r2SCAN meta-GGA predicts that an ordered alloy formed by replacing 1 out of every 16 Cu atoms with As in Cu (Fm-3m, cubic) (Cu15As (neutral, Im-3m), loaded in tension along [110] with the transverse and shear stresses relaxed) has a length of the most stretched Cu–Cu bond at 8.8% tensile strain of 2.814 angstrom and a length of the most stretched Cu–Cu bond at 10% tensile strain of 2.846 angstrom.